DFT results

* orthorhombic Si2Te [Cmcm]: HSE06 hybrid DFT computed VBM–CBM gap 0.0 eV
* monoclinic Tl2MnHf2Se6 [C2/m]: HSE06 hybrid DFT computed VBM–CBM gap 1.5 eV
* orthorhombic Rb2Al2P2S9 [Pmn21]: r²SCAN+rVV10 computed VBM–CBM gap 2.9 eV
* davemaoite (monocalcium silicate) [Pm-3m]: HSE06 hybrid DFT computed VBM–CBM gap 5.8 eV